First-principles data

Calculations on the formation of Mo(NH)Cl* and H* from Mo(NH$_2$)Cl* on the Mo/N-terminated β-Mo$_2$N(001) slab with rev-vdW-DF2 yield a N-H distance in the transition state (breaking bond) of 1.43 Å, a magnitude of the transition state's imaginary frequency (rigid slab) of 1334 cm-1, a net Bader charge on the adsorbate in the transition state of -0.68 e and a zero-point correction to the forward barrier of -0.20 eV. With HISS, we obtain for a Si dangling bond (backed by three Si, a model of the Pb1 centre) near the interface of (001) silicon with a Si$_4$O$_5$N$_2$ overlayer (1.1 Å into the Si from interface 2, Fermi level at the VBM of Si, against H2 molecules) (remark: one site in one model; not checked against measurements) a formation energy from the H-passivated site (charge +1) of 0.92 eV, a formation energy from the H-passivated site (charge 0) of 1.14 eV and a formation energy from the H-passivated site (charge -1) of 2.61 eV. Calculations on a Si atom (in H7NSi3; bonded to 2 H and N, and to Ni of the surface) of reacted trisilylamine (split into H7NSi3 (on Ni and Si), H (on Si) and H (on Ni)) on bare NiSi(010), in the setting Pnma, whose b is the shortest axis (coverage 0.89 per nm²) with RPBE ΔSCF on r2SCAN+rVV10 geometries (remark: not checked against measurements; the thin slab distorts; the surface is metastable, as it has a lower form; other products may be lower) yield a core-level Si 2p3/2 binding-energy shift (relative to Si bonded to 3 H and N in gaseous SiH3(NSi2H6), after adding the adsorbate-free surface's work function) of -2.19 eV. Calculations on substitutional Sb in diamond cubic Si (in its lowest form at each charge) with DD-r2SCAN yield an isotropic principal value of the elastic dipole (positive if it expands the crystal) (charge +1, Fermi level at the valence band top) of 7.3 eV. With r2SCAN+rVV10//rev-vdW-DF2, we obtain for AlCl2F(a) → AlClF(a) + Cl(a) on the Al-terminated (110) face of Al3Ta (remark: this method puts whole depositions too far uphill) a reaction energy (each species adsorbed separately) of 0.66 eV. Calculations on the reaction Co(CH2CHCH2)(CO)3(g) + Al(C2H5)3(g) → CoAl(s) + 9/2 C2H4(g) + 3 CO(g) + H2(g) with optB88-vdW//rev-vdW-DF2 (remark: this method missed its lab check, putting depositions too far uphill) yield an electronic reaction energy of 4.16 eV, a reaction free energy with each gas at 1 bar (200 °C) of -0.60 eV, a reaction free energy with each gas at 1 bar (300 °C) of -1.47 eV and a reaction free energy with each gas at 1 bar (400 °C) of -2.33 eV. With scalar-relativistic r2SCAN, we obtain for an isolated He⁰–Se⁰ atom pair (lowest electronic state found) a highest occupied orbital energy (2.2 Å apart) of -5.88 eV, a highest occupied orbital energy (2.4 Å apart) of -5.91 eV, a highest occupied orbital energy (2.6 Å apart) of -5.93 eV and a highest occupied orbital energy (2.8 Å apart) of -5.95 eV. With RPBE//r2SCAN+rVV10, we obtain for the reaction Ni(C2H5)* + Cl* → Ni vacancy + NiCl(C2H5)(g) at a top Ni atom (originally bonded to 5 Cl) on (10-14) NiCl$_2$ (1.44 nm² cell) (remark: not checked against measurements; another spin state is close in energy; its electronic state is in doubt) a desorption energy of the etch product of 0.28 eV. Calculations on an O self-interstitial in cubic Y$_2$O$_3$ [Ia-3] (charge -1, spin 1/2, about C1 symmetry, nucleus: O with 4 Y at 2.26 to 2.46 Å and 1 O at 2.29 Å, part of the defect and with the most spin) with HSE06 (remark: this charge is never the stable one) yield a net p spin on the atom (in its PAW sphere) of 0.556 electrons. With RPBE ΔSCF on r2SCAN+rVV10 geometries, we obtain for a C atom (bonded to 3 H and C; one of 2 alike) of intact adsorbed iPrOH on uncovered (110) face of tungsten (coverage 0.88 per nm²) (remark: its lab check passed, but had no case like this; the hole is probably overscreened in this small cell) a core-level C 1s binding energy (from the Fermi level, calibrated to one measured line) of 285.43 eV. With harmonic transition-state theory on optB88-vdW//rev-vdW-DF2, we obtain for the elementary step SiHOH* + * → SiOH* + H* on Ru(0001) (remark: the same calculation in rev-vdW-DF2 missed its lab check on barriers; no saddle was found on the path) a log10 of the backward rate constant in s⁻¹ (300 °C, per site at unit coverages) of 11.3. With r2SCAN with HSE06 band edges + a polaron self-interaction correction, we obtain for Sc incorporated on the Al sublattice in wurtzite AlN (in the growth that favours it most, with chemical potentials relative to the elements of -1.31 eV for Sc and -0.21 eV for Al) (remark: not checked against measurements) a formation energy with Fermi level at valence band top (charge +1) of 1.11 eV. With r²SCAN, we obtain for an O atom (neighbours Ga at 1.84 Å (which has 3 O), Zn at 1.90 Å (4 O), In at 2.14 Å (5 O); 2.23 Å from the defect) at an O vacancy holding two H (charge 0; as two H on metals; the missing O was bonded to 2 In and 2 Ga; nearest metals Ga at 1.7 Å, Ga at 2.2 Å, In at 2.4 Å, In at 2.4 Å and Zn at 3.6 Å) in In-Ga-Zn oxide (amorphous, 4:2:3 metal atomic ratio) (remark: such values missed their lab check; a learned potential made the glass) a quadrupole coupling C_Q of ¹⁷O of 5.49 MHz and a field-gradient asymmetry η of 0.13. Calculations on a single gold adatom on Au(111) under a 1.5% biaxial compressive strain with RPBE (remark: the same calculation in r2SCAN+rVV10 missed its lab check on metal adatoms) yield an adsorption energy from the free atom (negative if bound) of -1.883 eV. Calculations on RuH$_2$(PF$_3$)$_4$(ads) on RuAl(100) with Al termination with rev-vdW-DF2 (remark: some starts fell apart, so it may be short-lived) yield a zero-point energy change on adsorption of -0.05 eV, a net Bader charge on the adsorbate of -0.33 e, a work function change on adsorption (one adsorbate per 1.61 nm²) of -0.01 eV and a highest harmonic wavenumber of the adsorbate of 1905 cm-1. With PBE0-D3(BJ)/SMD//B3LYP-D4 with 12 explicit outer waters, we obtain for the reaction [TaO(OH)$_3$(H$_2$O)$_2$] + CH$_2$O$_2$ ⇌ [Ta(CHO$_2$)(OH)$_4$(H$_2$O)] + H$_2$O in aqueous solution (ligand, in any protonation state: formate) (remark: not checked against measurements, and ωB97M-V/SMD's mean absolute error on binding constants is 1.8 log units) a log10 of the equilibrium constant at 25 °C of 4.2.